* film of Ga (010) on TaN (10−11) (ε-TaN structure): r2SCAN+rVV10 work of separation 2.12 J/m², work of adhesion (at most twice the metal's surface energy) 2.12 J/m², spacing 1.53 Å
* I4/mmm In(001) on Cmcm Fe3Al2Si4(010), fit 3: r2SCAN+rVV10 work of separation 2.07 J/m², shortest distance across 2.65 Å, contact potential 0.0123 eV
* hexagonal BN (0001) deposited on cubic PbS (100), coincidence cell 3: r2SCAN+rVV10 work of separation 0.266 J/m², shortest distance across 3.14 Å, interface dipole -0.132 eV
* orthorhombic Ru2Si (100) deposited on orthorhombic Bi2S3 (100): r2SCAN+rVV10 (remark: this method failed a lab check: work of separation) work of separation 2.40 J/m²
* cubic Ti2C (100) deposited on tetragonal AgInS2 (101): r2SCAN+rVV10 (remark: this method failed a lab check: work of separation) work of separation 2.43 J/m²
* Pm-3m VTc(110) on Fm-3m Cu(100), fit 4: r2SCAN+rVV10 work of separation 4.40 J/m², shortest distance across 2.53 Å, contact potential 0.290 eV
* cubic Fe (111) deposited on trigonal InSiTe3 (0001): r2SCAN+rVV10 (remark: this method failed a lab check: work of separation) work of separation 2.10 J/m²
* cubic CaS (100) deposited on monoclinic Pb2O3 (10-1): r2SCAN+rVV10 work of separation 0.700 J/m², shortest distance across 2.28 Å, interface dipole -0.557 eV